{"compound": "adsorbed AlH(Me-amd) on the mixed Al/Sc-terminated Al3Sc(111) surface", "system": "Me-amd: N,N'-dimethylacetamidinate", "method": "rev-vdW-DF2", "d_min(Al–Sc), adsorbate Al to surface Sc [Å]": 2.75, "shortest Al(adsorbate)–Al(surface) bond length [Å]": 2.78, "d_min(H–Sc), adsorbate H to surface Sc [Å]": 2.07, "Al–N bond distance in the adsorbate [Å]": 1.93, "max. C-N bond length (adsorbate) [Å]": 1.45, "Al–C bond distance in the adsorbate [Å]": 2.35}